{"compound": "Mg4RhAg3", "space_group": "P4/mmm", "method": "r2SCAN", "shear modulus of elasticity [GPa]": 41, "Young's modulus [GPa]": 105}
{"compound": "MnTe2O5", "space_group": "P42/nbc", "method": "r²SCAN+U", "shear modulus of elasticity [GPa]": 28, "Young's modulus [GPa]": 72}
{"compound": "rocksalt PrBi", "method": "r²SCAN+rVV10", "shear modulus of elasticity [GPa]": 33, "Young's modulus [GPa]": 83}
{"compound": "PtC8S4F12", "space_group": "P21/c", "method": "r²SCAN+rVV10", "shear modulus of elasticity [GPa]": 6, "Young's modulus [GPa]": 15}
{"compound": "Sc6Pt5Ge", "space_group": "P2/m", "method": "r2SCAN", "shear modulus of elasticity [GPa]": 33, "Young's modulus [GPa]": 93}
{"compound": "LaGa", "space_group": "C2/m", "method": "r²SCAN+rVV10", "shear modulus of elasticity [GPa]": 20, "Young's modulus [GPa]": 50}
{"compound": "Ca3ScCrO6", "space_group": "R-3c", "method": "r2SCAN", "shear modulus of elasticity [GPa]": 78, "Young's modulus [GPa]": 195}
{"compound": "Ag2CuPO4", "space_group": "P1", "method": "r2SCAN", "shear modulus of elasticity [GPa]": 22, "Young's modulus [GPa]": 60}
{"compound": "ordered Sr0.75Ca0.25V3O8", "space_group": "C2/m", "method": "r²SCAN+U", "shear modulus of elasticity [GPa]": 37, "Young's modulus [GPa]": 92}
{"compound": "ordered Cs1.875Na0.125TaI6", "space_group": "Cm", "method": "r²SCAN+rVV10", "shear modulus of elasticity [GPa]": 6, "Young's modulus [GPa]": 15}
{"compound": "TiSnO4", "space_group": "Cmmm", "method": "r2SCAN", "shear modulus of elasticity [GPa]": 109, "Young's modulus [GPa]": 280}
{"compound": "ordered Ge0.5Si0.5Se2", "space_group": "I-4", "method": "r2SCAN", "shear modulus of elasticity [GPa]": 15, "Young's modulus [GPa]": 37}
{"compound": "LiFe6Ge5", "space_group": "R-3m", "method": "r2SCAN", "shear modulus of elasticity [GPa]": 73, "Young's modulus [GPa]": 181}
{"compound": "MnCo3Ga4", "space_group": "P4/mmm", "method": "r2SCAN", "shear modulus of elasticity [GPa]": 73, "Young's modulus [GPa]": 187}
{"compound": "AgAl16Ti7O40", "space_group": "Fmm2", "method": "r2SCAN", "shear modulus of elasticity [GPa]": 101, "Young's modulus [GPa]": 259}
{"compound": "UZrC2", "space_group": "R-3m", "method": "PBEsol", "shear modulus of elasticity [GPa]": 116, "Young's modulus [GPa]": 296}
{"compound": "Sr2Ag2Sn3", "space_group": "Cmcm", "method": "r²SCAN+rVV10", "shear modulus of elasticity [GPa]": 31, "Young's modulus [GPa]": 78}
{"compound": "Sr2CuSi", "space_group": "R3m", "method": "r²SCAN+rVV10", "shear modulus of elasticity [GPa]": 13, "Young's modulus [GPa]": 33}
{"compound": "ScV2O6", "space_group": "Cm", "method": "r²SCAN+U", "shear modulus of elasticity [GPa]": 36, "Young's modulus [GPa]": 99}
{"compound": "WRh7", "space_group": "Cmmm", "method": "r2SCAN", "shear modulus of elasticity [GPa]": 160, "Young's modulus [GPa]": 404}
{"compound": "Sc6GeS5", "space_group": "C2/m", "method": "r2SCAN", "shear modulus of elasticity [GPa]": 62, "Young's modulus [GPa]": 154}
{"compound": "AgCuCdSiS4", "space_group": "Pc", "method": "r²SCAN+rVV10", "shear modulus of elasticity [GPa]": 22, "Young's modulus [GPa]": 60}
{"compound": "ordered Cu2Te2.5Se0.5", "space_group": "Pmmn", "method": "r2SCAN", "shear modulus of elasticity [GPa]": 14, "Young's modulus [GPa]": 38}
{"compound": "CuNiS2", "space_group": "Cmc21", "method": "r²SCAN+rVV10", "shear modulus of elasticity [GPa]": 19, "Young's modulus [GPa]": 53}